Simulation summary

[LDA] Ba2SrS3 in P-3m1, (10-10) surface, 3.8 Å film: calculated lowest direct bandgap = 1.357 eV